[DFT-r2SCAN] Hf2S3 (C2/m): density = 7.61 g/cm³, energy above competing phases = 5 meV/atom, cohesive energy = 6.08 eV/atom, states at Fermi level = 0.40 per eV per atom
[r2SCAN+rVV10] Li6Mg5In4Cl20 (I4/mmm): volume = 21 Å³ per atom
[DFT-r2SCAN] MgCuGa2 (Cmcm): formation energy = -0.2 eV per atom
[r2SCAN with independent particles and HSE06's gap, at long wavelengths] CaBr2O4 (C2/m), gap: HSE06, wavelength: 589, thickness: 500: long-wave refractive index by independent particles = 2.00, long-wave birefringence by independent particles = 0.570
[DFT-r2SCAN] KBaPt6Ge2 (I4mm): net magnetic moment = 0.0 μB per atom
[DFT-r2SCAN] KBaNbO4 (Pnma): calculated band gap = 4.8 eV
[DFT-PBEsol] PdGaAl (Pnma), wavelength: 633, thickness: 10: least plasma energy over polarisations = 7.86 eV, reflectance at 633 nm = 82 %, plasmonic quality −ε1/ε2 at 633 nm = 2.50, lightness L* = 84, redness a* = 10, yellowness b* = 19
[DFT-r2SCAN] Na2CdBi (Fm-3m): width of the hyperbolic range of photon energy = 0.00 eV, chroma C* = 3, lightness L* = 81, redness a* = -3, yellowness b* = 1, least plasma energy over polarisations = 5.01 eV
[r2SCAN with spin-orbit coupling] Si3AsP2Cl3 (P31m): spin splitting at the valence edge in r2SCAN = 13 meV, Rashba coefficient of the valence edge in r2SCAN = 0.25 eV Å, share of the valence edge's spins on one axis in r2SCAN = 50 %, spin splitting at the conduction edge in r2SCAN = 5 meV, valley splitting of the valence edge in r2SCAN = 0.000 meV
[r2SCAN+rVV10] CaZn2P2 (P-3m1): calculated band gap = 1.1 eV
[isotropic Eliashberg theory in PBEsol] ZrBeGe (P63/mmc): superconducting temperature by isotropic Eliashberg theory = 0.0 K
[DFT-PBEsol] Li3Ca4IrN4 (Cmmm): formation energy = -0.7 eV per atom
[r2SCAN+rVV10] Bi3SbBrCl3 (C2/m): formation energy = -0.7 eV per atom
[DFT-r2SCAN] RaCaRh2H6 (Fm-3m): resistivity at 300 K of a square wire 8 nm wide in r2SCAN = 25.7 μΩ cm
[anisotropic Eliashberg theory in PBEsol] NbMoN (P4/nmm): superconducting temperature by anisotropic Eliashberg theory = 8.7 K
[r2SCAN+rVV10] cadmium silicon phosphide chalcopyrite: density = 3.99 g/cm³, energy above competing phases = -121 meV/atom, cohesive energy = 3.59 eV/atom [measured: density 4 g/cm³ (chalcopyrite)]